1. scandium(III) chloride, free-standing 2D crystal: DFT (PBE) mean electron effective mass 4.47 m_e
2. InAlN2 (#160), in the unit cell of InGaN2: DFT-LDA mean electron effective mass 0.11 m_e
3. MgZnO2 (Cm): DFT (PBEsol) mean electron effective mass 0.27 m_e
4. SnSi5C6 (#156), uniaxial strain ε = -3% along [11-20]: DFT-LDA (remark: doubtful: the gap is so narrow that the bands may be inverted) mean electron effective mass 0.45 m_e